| Compound | Symmetry | System | observed | Method | Result |
|---|---|---|---|---|---|
| tetragonal Au3Zr2 | P4/nmm, No. 129 | - | - | DFT (PBEsol) | density 13.73 g/cm³; energy above competing phases 25 meV/atom; states at Fermi level 0.53 per eV per atom |
| monoclinic Al5Fe2 | C2/m, No. 12 | - | Al5Fe2 (orthorhombic, Cmcm): density 4.11 g/cm³ | r2SCAN meta-GGA | density 4.08 g/cm³; cohesive energy 4.07 eV/atom; states at Fermi level 0.375 per eV per atom |
| orthorhombic Ga2CuY | Cmmm, No. 65 | - | - | r2SCAN meta-GGA | density 6.63 g/cm³; energy above competing phases 10 meV/atom; cohesive energy 4.01 eV/atom; states at Fermi level 0.45 per eV per atom |
| orthorhombic PtEr2S | Cmcm, No. 63 | - | - | r2SCAN meta-GGA | density 11.03 g/cm³; energy above competing phases -2 meV/atom; states at Fermi level 0.39 per eV per atom |
| rhombohedral Cr4V3 | R3m, No. 160 | - | - | r2SCAN meta-GGA | density 6.73 g/cm³; energy above competing phases 34 meV/atom; cohesive energy 3.96 eV/atom; states at Fermi level 0.49 per eV per atom |
| double perovskite MoZnBa2O6 | - | - | - | r2SCAN meta-GGA | density 6.62 g/cm³; energy above competing phases -6 meV/atom; cohesive energy 5.41 eV/atom |
| orthorhombic VUC2 | Pnma, No. 62 | - | - | r2SCAN meta-GGA | density 10.93 g/cm³; energy above competing phases -35 meV/atom; cohesive energy 6.82 eV/atom; states at Fermi level 0.79 per eV per atom |
| tetragonal Cr8Fe3MgO16 | P-4m2, No. 115 | - | - | HSE06 hybrid DFT | density 4.91 g/cm³; energy above competing phases 0 meV/atom |
| monoclinic In3AgAs2Te2 | C2, No. 5 | - | - | r2SCAN+rVV10 | density 5.78 g/cm³; energy above competing phases 39 meV/atom; cohesive energy 3.08 eV/atom |
| Hf6C5 | C2/m | - | - | r2SCAN meta-GGA | density 12.51 g/cm³; energy above competing phases -14 meV/atom; cohesive energy 7.97 eV/atom; states at Fermi level 0.21 per eV per atom |
| orthorhombic V3SrO7 | Pmmn, No. 59 | - | - | r2SCAN+U | density 3.92 g/cm³; energy above competing phases 10 meV/atom |
| monoclinic CuHf3Si3 | C2/m, No. 12 | - | - | r2SCAN meta-GGA | density 10.08 g/cm³; energy above competing phases 8 meV/atom; cohesive energy 6.08 eV/atom; states at Fermi level 0.33 per eV per atom |
| AlB2-type beryllium diboride | - | - | BeB2 (phase not stated): density 2.42 g/cm³ (pycnometry) | r2SCAN meta-GGA | density 2.38 g/cm³; energy above competing phases 253 meV/atom; cohesive energy 5.25 eV/atom; states at Fermi level 0.15 per eV per atom |
| orthorhombic barium thiosilicate | Pnma, No. 62 | - | density 3.88 g/cm³ (orthorhombic, direct density measurement) | r2SCAN+rVV10 | density 3.94 g/cm³; energy above competing phases -36 meV/atom; cohesive energy 5.00 eV/atom |
| Pt2Mo-type Ni2Mo | - | - | - | r2SCAN+rVV10 | density 9.91 g/cm³; energy above competing phases 7 meV/atom; cohesive energy 5.32 eV/atom; states at Fermi level 0.68 per eV per atom |
| tetragonal Ni12CoGe3 | P4/mmm, No. 123 | - | - | r2SCAN meta-GGA | density 9.30 g/cm³; energy above competing phases 16 meV/atom; cohesive energy 4.68 eV/atom; states at Fermi level 0.61 per eV per atom |
| thortveitite-type In2Ge2O7 | C2/m | - | - | r2SCAN meta-GGA | density 5.65 g/cm³; energy above competing phases 12 meV/atom; cohesive energy 4.75 eV/atom |
| cubic Mg6SiO8 | Fm-3m, No. 225 | - | - | r2SCAN meta-GGA | density 3.50 g/cm³; energy above competing phases 45 meV/atom; cohesive energy 5.49 eV/atom |
| monoclinic Al2Fe | Cm, No. 8 | spin-paired calculation | - | r2SCAN meta-GGA | density 4.86 g/cm³; cohesive energy 4.15 eV/atom |
| rhombohedral InBiTe2 | R-3m, No. 166 | - | - | r2SCAN+rVV10 | density 7.28 g/cm³; energy above competing phases 43 meV/atom; cohesive energy 2.82 eV/atom; states at Fermi level 0.02 per eV per atom |
| tetragonal NiMg7O8 | P4/mmm, No. 123 | - | - | HSE06 hybrid DFT | density 4.01 g/cm³; energy above competing phases 1 meV/atom |
| monoclinic YCCl | C2/m, No. 12 | - | - | rev-vdW-DF2 | density 3.86 g/cm³; energy above competing phases 17 meV/atom; states at Fermi level 0.27 per eV per atom |
| tetragonal Ir2Zr2Ca | I4/mmm, No. 139 | - | - | r2SCAN meta-GGA | density 8.99 g/cm³; energy above competing phases 2 meV/atom; cohesive energy 6.32 eV/atom; states at Fermi level 0.70 per eV per atom |
| cubic La32PN31 | Pm-3m, No. 221 | - | - | r2SCAN meta-GGA | density 6.73 g/cm³; energy above competing phases 34 meV/atom; cohesive energy 5.85 eV/atom |
| cubic Hf15Ba16SiO48 | Fm-3m, No. 225 | spin-paired calculation | - | HSE06 hybrid DFT | density 8.24 g/cm³ |
| cubic rubidium aluminate | Fd-3m, No. 227 | - | - | r2SCAN meta-GGA | density 3.71 g/cm³; energy above competing phases 22 meV/atom; cohesive energy 5.27 eV/atom |
| orthorhombic AlFeHf | Amm2, No. 38 | - | - | r2SCAN meta-GGA | density 9.24 g/cm³; energy above competing phases 9 meV/atom; cohesive energy 5.26 eV/atom; states at Fermi level 0.56 per eV per atom |
| hexagonal Ni2CaSi | P63/mmc, No. 194 | - | - | r2SCAN meta-GGA | density 4.61 g/cm³; energy above competing phases -29 meV/atom; cohesive energy 4.55 eV/atom; states at Fermi level 0.54 per eV per atom |
| monoclinic tantalum ditelluride | C2/m, No. 12 | - | density 9.16 g/cm³ (monoclinic) | r2SCAN+rVV10 | density 9.04 g/cm³; energy above competing phases -41 meV/atom; cohesive energy 4.88 eV/atom; states at Fermi level 0.34 per eV per atom |
| full-Heusler Pd2LiGe | - | - | - | r2SCAN meta-GGA | density 8.88 g/cm³; energy above competing phases -23 meV/atom; cohesive energy 4.00 eV/atom; states at Fermi level 0.41 per eV per atom |
| AlTi2O5 | Cmcm | - | - | r2SCAN+U | density 3.86 g/cm³; energy above competing phases 37 meV/atom |
| rhombohedral Pm4SrS5 | R-3m, No. 166 | - | - | r2SCAN meta-GGA | density 5.74 g/cm³; energy above competing phases 7 meV/atom; states at Fermi level 0.32 per eV per atom |